Simulation summary

We ran DFT-HSE06 on Li₂AgAuI₄ (lithium silver gold iodide) [No. 121] and found that its calculated VBM–CBM gap is 2.95 eV.

When La₃CrS₆ (lanthanum chromium sulfide) [No. 58] is calculated with DFT-HSE06, the calculated VBM–CBM gap is 1.07 eV.

When intermetallic UOsGa₅ [No. 123] is calculated with DFT-r2SCAN, the calculated VBM–CBM gap is 0.00 eV.

We ran GW (G0W0@r²SCAN) on MgCdZn₂S₄ (magnesium cadmium zinc sulfide) [No. 121] and found that its calculated VBM–CBM gap is 3.67 eV.

We ran DFT-r2SCAN on Rb3SiH7 [P4/mbm] and found that its calculated VBM–CBM gap is 3.24 eV.

When Cd₄ZnF₁₀ (cadmium zinc fluoride) [No. 166] is calculated with DFT-r2SCAN, the calculated VBM–CBM gap is 3.46 eV.

When PdO₂ (palladium oxide) [No. 58] is calculated with DFT-HSE06, the calculated VBM–CBM gap is 1.40 eV.

When MnCo3C [Pm-3m] is calculated with DFT-HSE06, the calculated VBM–CBM gap is 0.00 eV.

We ran DFT-HSE06 on GdSe2S [Cmcm] and found that its calculated VBM–CBM gap is 0.00 eV.

We ran DFT-HSE06 on NaBaVO₄ (sodium barium vanadium oxide) [No. 63] and found that its calculated VBM–CBM gap is 4.98 eV.

We ran r²SCAN+rVV10 on intermetallic NaMg₄Bi₃ [No. 166] and found that its calculated VBM–CBM gap is 0.45 eV.

We ran DFT-HSE06 on Na3Er(PO4)2 [C2/m] (remark: 4f levels left out) and found that its calculated VBM–CBM gap is 6.67 eV.

When Li6RuH8 [Fm-3m] is calculated with DFT-HSE06, the calculated VBM–CBM gap is 2.61 eV.

When MnCrSnO6 [P42nm] is calculated with r²SCAN+U, the calculated VBM–CBM gap is 0.89 eV.

We ran DFT-r2SCAN on Ba4Hg3Tl [I4/mmm] and found that its calculated VBM–CBM gap is 0.00 eV.

We ran DFT-r2SCAN on AgCd₃Zr₃F₂₀ (silver cadmium zirconium fluoride) [No. 176] and found that its calculated VBM–CBM gap is 0.95 eV.